{"compound": "Al3Sc", "system": "open step along [11-2] on the (111) surface, L12 structure, unreconstructed, one layer high, from the vicinal (243) surface with terraces 8.6 Å wide, second lowest-energy edge termination in PBEsol at midway chemical potentials, whose least coordinated atom is Al with 6 neighbours, with 0.33 fewer Sc atoms per period than the crystal and its terraces would have, mean over the Al atoms with 11 neighbours within 3.46 Å", "method": "PBEsol", "outward displacement from the bulk position normal to the vicinal surface [Å]": 0.10, "average change from bulk in the lengths of bonds to neighboring atoms [%]": 0.1}
{"compound": "the aqueous equilibrium C3H5N2⁺ ⇌ C3H4N2 + H⁺", "system": "ligand, in any protonation state: pyrazole", "method": "r2SCAN-D4/SMD//B3LYP-D4 with 12 explicit outer waters", "remark": "the method's mean absolute error on like measurements is 2.0 log units; a structure keeps a stray imaginary mode", "acidity constant pK_a at 25 °C": 1.7}
{"compound": "C", "space_group": "Fd-3m", "system": "B on C's site next to a vacancy of C, charge 0, spin 1/2, about Cs symmetry, nucleus: C with 4 C at 1.54 to 1.56 Å, 2.44 Å from the atom with the most spin, mean of 2 alike, the higher in isotropic coupling's size of 2 such", "method": "r2SCAN on HSE06 geometries", "remark": "may be spin-contaminated; in a test radical the isotropic part was over 25% off the all-electron value", "isotropic ¹³C hyperfine coupling constant [MHz]": 27.3, "dipolar ¹³C hyperfine coupling constant T (A∥ = a_iso + 2T) [MHz]": 3.95}
{"compound": "Ru2Al3", "space_group": "I4/mmm", "system": "interstitial F", "method": "r2SCAN", "remark": "not checked against measurements", "E_f − E_f,min for F sites, Ru-rich limit bounded by zero native defect formation energy [eV]": 0.00, "E_f − E_f,min for F sites, Al-rich limit bounded by zero native defect formation energy [eV]": 2.04, "formation energy relative to the most stable F site, at the midpoint of the chemical potential range [eV]": 0.97}
{"compound": "gaseous CBr2I", "system": "name: dibromoiodomethyl radical", "method": "binary-encounter-Bethe (BEB) theory on Hartree-Fock orbitals with an ωB97M-V threshold", "remark": "not checked against measurements", "total cross section for ionization by electron impact at 8 eV [Å²]": 0.0166, "total cross section for ionization by electron impact at 10 eV [Å²]": 0.286, "total cross section for ionization by electron impact at 12 eV [Å²]": 1.05, "total cross section for ionization by electron impact at 15 eV [Å²]": 3.37, "total cross section for ionization by electron impact at 20 eV [Å²]": 7.00, "total cross section for ionization by electron impact at 30 eV [Å²]": 11.3}
{"compound": "Ge(100)-(2×1) with coadsorbed OH and H (one pair per dimer, all OH along one edge of the dimer row)", "system": "band of the antisymmetric C-H stretch of CH3 bonded to Si (6 modes per cell) at the reacting site after the step O-H* + SiMe3(NMe2) → O-SiMe3* + HNMe2, simulation cell of 1.3 nm²", "method": "r2SCAN+rVV10", "remark": "not checked against measurements; this method's intensities are noisy on Si and Ge, and weak ones by twofold or more; the product may have lower forms", "IR intensity per cell with the field normal to the surface [km/mol]": 24}
{"compound": "reaction Mo(PF3)5⁺(g) → Mo(PF3)4⁺(g) + PF3(g)", "method": "ωB97M-V//ωB97X-D3(BJ)", "remark": "not checked against measurements", "fragmentation energy at 0 K [eV]": 1.44}
{"compound": "reaction MoF5* + BH2* → MoF4* + BH2F* on Mo(110) precovered with 23.2 B per nm²", "system": "A = 1.12 nm²", "method": "r2SCAN+rVV10//rev-vdW-DF2", "remark": "the same calculation in rev-vdW-DF2 missed its lab check on clean surfaces' barriers; an adsorbed state may be short-lived; a ligand has nearly left the adsorbed molecule; a bond is so stretched that an adsorbate may be little more than its pieces; the barrier may be too low, as DFT didn't follow the whole path; only an estimate, as no saddle converged; further bonds break past the saddle", "reverse activation energy relative to the separately adsorbed products [eV]": 2.01}
{"compound": "TiN(100) (clean surface)", "system": "reaction [C6H6N]* + MoO2Cl2 → Cl* + [C6H6N]MoO2Cl at a full inhibitor layer of aniline (bound by aniline → C6H6N* + ½ H2; 4.5 per nm²), surface cell area 1.78 nm², p = 10 Pa", "method": "transition-state theory on optB88-vdW//r2SCAN+rVV10", "remark": "not checked against measurements; from a constrained structure, not a true saddle; in the adsorbed product the ligand only bridges to the surface; its electronic state is in doubt; the top may be a constrained point on the way into the layer; with estimated vibrations", "log10 of the net turnover frequency in s⁻¹ at 250 °C, neglecting competing reactions": -12.5, "log10 of the net turnover frequency in s⁻¹ at 400 °C, neglecting competing reactions": -9.8, "log10 of the net turnover frequency in s⁻¹ at 550 °C, neglecting competing reactions": -8.1}
{"compound": "solid Mg(C5Me5)2", "system": "molecular solid crystallizing in P21/c, primitive cell containing 6 formula units", "method": "PBE0-D4//rev-vdW-DF2", "remark": "the same calculation in rev-vdW-DF2 missed its lab check on differences between like compounds", "electronic energy change on sublimation (no vibrational terms) [kJ mol⁻¹]": 90.8, "heat of sublimation at 298 K (approximated as static energy − 2RT) [kJ mol⁻¹]": 85.8, "D4 London dispersion contribution to the sublimation energy (no vibrations) [kJ mol⁻¹]": 106.6}
{"compound": "surface-hydroxylated m-ZrO2(-111) (4.5 OH_br/nm²)", "system": "C atom (in C6H18N3O3Zr; bonded to 2 H, N and O) of the adsorbed product of the step O-Zr(NMe2)3* + O3 → O-Zr(NMe2)2(NMeCH2-OOOH)* (earlier: Zr(NMe2)4 binds at O-H and loses NMe2 as HNMe2), surface concentration Γ = 0.75 nm⁻²", "method": "r2SCAN on r2SCAN+rVV10 geometries", "remark": "the product may have lower forms", "ground-state partial charge on C from Bader analysis [e]": 0.80, "final-state Bader charge of C, including the core-hole charge [e]": -0.29, "increase in the adsorbate's Bader electron population with the core hole (an overestimate of the charge transfer)": 0.17}
{"compound": "the gas-phase reaction TeCl(NiPr2) → TeCl + NiPr2", "method": "ωB97M-V//PBE0-D3(BJ)", "remark": "not checked against measurements; spin-orbit coupling is treated only roughly", "bond strength as the dissociation enthalpy at T = 298 K [kJ mol⁻¹]": 189.7, "Gibbs free energy of reaction at 298 K and 1 bar [kJ mol⁻¹]": 137, "Gibbs free energy of reaction at 500 K and 1 bar [kJ mol⁻¹]": 101, "Gibbs free energy of reaction at 700 K and 1 bar [kJ mol⁻¹]": 65}
{"compound": "H abstraction from adsorbed BHOC(CF3)(CHC(CF3)(O)), giving BOC(CF3)(CHC(CF3)(O))* + H*, on Ir(111)", "method": "r2SCAN+rVV10//rev-vdW-DF2", "remark": "the same calculation in rev-vdW-DF2 missed its lab check; the barrier may be too low, as DFT didn't follow the whole path", "forward activation barrier from the adsorbed reactant [eV]": 0.11}
{"compound": "α-tin monoxide", "space_group": "P4/nmm", "system": "Gd substituting for Sn", "method": "HSE06", "Gd–O nearest-neighbour bond length for charge +1 [Å]": 2.24, "displacement of Gd from the lattice site in charge state +1 [Å]": 0.02}
{"compound": "the gas-phase reaction SeH(CF3) → SeH + CF3", "method": "ωB97M-V//PBE0-D3(BJ)", "bond strength as the dissociation enthalpy at T = 298 K [kJ mol⁻¹]": 268.8, "Gibbs free energy of reaction at 298 K and 1 bar [kJ mol⁻¹]": 224, "Gibbs free energy of reaction at 500 K and 1 bar [kJ mol⁻¹]": 195, "Gibbs free energy of reaction at 700 K and 1 bar [kJ mol⁻¹]": 165}
{"compound": "amorphous-phase HfO2, θ(F) = 6.7 nm⁻²", "system": "reaction Hf(OCH3)* + F* + Si(CH3)3(OCH3)(g) → Hf(OCH3)2* + SiF(CH3)3(g) at a top Hf atom (originally bonded to 5 F and 1 O), cell area 1.19 nm²", "method": "HSE06-D3(BJ)//r2SCAN+rVV10", "remark": "not checked against measurements; one patch of a glass that a learned potential made; the surface is metastable, as it has a lower form", "reaction energy for uptake of the ligand [eV]": -0.50}
{"compound": "first intermediate in the aqueous cleavage of the Si-O bond of Si(OH)2F-OH by HF2⁻", "system": "3 further explicit waters, etchant at 1 mol/L, associative path; at this point: adduct", "method": "B3LYP-D4/C-PCM", "silicon–oxygen separation along the bond to the leaving group [Å]": 1.685}
{"compound": "the reaction AlCpCl* → AlCl* + (Cp)* on Al-terminated RuAl(100)", "method": "rev-vdW-DF2", "remark": "this method puts whole depositions too far uphill", "energy of reaction with all species adsorbed separately [eV]": 0.08}
{"compound": "pristine ruthenium (0001) substrate", "system": "C atom (bonded to H, 2 C and Ru; one of 4 alike) of intact adsorbed tricarbonyl(1,3-cyclohexadiene)ruthenium, surface concentration Γ = 0.99 nm⁻²", "method": "PBEsol ΔSCF on r2SCAN+rVV10 geometries", "remark": "not checked against measurements; at best metastable, as a reacted form is lower; a charge-transfer final state, so the main line may lie higher", "core-level C 1s binding-energy shift (relative to C bonded to H, 2 C and Ru in gaseous Ru(chd)(CO)3, 1.43, 1.51 and 2.22 Å from its heavy neighbours, after adding the adsorbate-free surface's work function) [eV]": -1.04}
{"compound": "Au_Mo in free-standing monolayer 2H-MoS2", "method": "r2SCAN+rVV10", "q at EF = E_VBM + Eg/2 [e]": 0.00}
{"compound": "HfZrO4", "space_group": "P-1", "system": "La on Zr's site, an ordered alloy", "method": "HSE06", "remark": "not checked against measurements", "maximum stable charge state [e]": 1, "minimum stable charge state [e]": -1}
{"compound": "amorphous Al2O3 sandwiched between TiN(001) electrodes", "system": "Al atom (bonded to 4 O at 1.86 to 1.99 Å and 1 N at 1.92 Å; 2.1 Å into the amorphous Al2O3 from the electrode's outer plane) in a stack", "method": "LAK ΔSCF on r2SCAN geometries", "remark": "atoms' shifts narrowly missed their lab check; one small model of the interface; the stack has a lower, rebuilt form; the shift's zero is unsure by a few tenths of an eV; the frozen core made Al's shifts 12% off in test molecules", "Al 2p binding energy shift relative to the average in amorphous Al2O3 at 3 to 5.5 Å from the metal [eV]": -0.21}
{"compound": "bare Cu(111) versus amorphous Si3N4 with 4.3 F and 4.3 NH per nm²", "system": "initial uptake of (cyclopentadienyl)tris(dimethylamido)hafnium with no inhibitor, precursor gas at 10 Pa", "method": "transition-state theory on rev-vdW-DF2//r2SCAN+rVV10 (no better than guessing on published processes)", "remark": "this method missed its lab check on sticking probabilities; first steps on ideal surfaces, not a film's selectivity; one patch of a glass that a learned potential made; the limits are for a further step that takes 1 s or no time; the slab has a lower form; this approach missed its lab check on selectivity; uptake on Cu(111) may be too high; uptake on fluorinated Si3N4 may be too low", "lower limit of log10 of the uptake rate on Cu(111) over that on fluorinated Si3N4 (150 °C)": 2.3, "lower limit of log10 of the uptake rate on Cu(111) over that on fluorinated Si3N4 (250 °C)": 2.5, "lower limit of log10 of the uptake rate on Cu(111) over that on fluorinated Si3N4 (350 °C)": 2.7, "upper limit of log10 of the uptake rate on Cu(111) over that on fluorinated Si3N4 (150 °C)": 6.1, "upper limit of log10 of the uptake rate on Cu(111) over that on fluorinated Si3N4 (250 °C)": 5.5, "upper limit of log10 of the uptake rate on Cu(111) over that on fluorinated Si3N4 (350 °C)": 5.2}
{"compound": "acetic acid adsorbed on β-Si3N4(0001) with 6.0 OH and 6.0 NH per nm²", "system": "intact molecule, surface coverage 0.67 nm^-2", "method": "r2SCAN+rVV10", "remark": "the surface is metastable, as it has a lower form", "surface distortion energy [eV]": 0.22, "deformation energy of the adsorbate [eV]": 0.05, "adsorbate-surface interaction energy E_int at the adsorbed geometry [eV]": -1.10, "nonlocal correlation contribution to the adsorption energy (dispersion) [eV]": -0.20}